Computed values

Calculations on the V6ReFe3(01-12) surface in R-3m, No. 166 with r2SCAN meta-GGA yield an electron work function of 3.77 eV.